Calculated properties

r²SCAN+rVV10 gives an In atom (in C2H6In; bonded to 2 C, and to O of the surface) of the adsorbed product of the step O-H* + InMe3 → O-InMe2* + CH4 on Si0.5Ge0.5(100), with OH on each dimer's Si and H on its Ge, on alternate sides of the row (coverage 0.82 per nm²) (remark: one random arrangement of the alloy; the product may have lower forms) an In-C bond length (min) of 2.13 Å, a largest bonded In–C distance of 2.14 Å, an In(adsorbate)-O(surface) bond distance of 2.08 Å and a vertical position with respect to the top non-H surface atom prior to adsorption of 1.3 Å.